DFT results

With r²SCAN on HSE06 geometries, we obtain for the F–vacancy complex (F_O–V_La) in A-type lanthanum(III) oxide (charge -3, spin 1/2, on the O site with 4 La at a mean 2.39 Å, about Cs symmetry, nucleus: La with 7 O at 2.31 to 2.72 Å, 3.96 Å from the atom with the most spin, mean of 2 alike) (remark: hardly checked against measurements for such a metal; the orbital term is left out, and may be large; the isotropic part lacks core polarization) an isotropic HFCC for lanthanum-139 of 15.8 MHz and a lanthanum-139 axial hyperfine parameter b (with A∥ = a + 2b) of 0.19 MHz.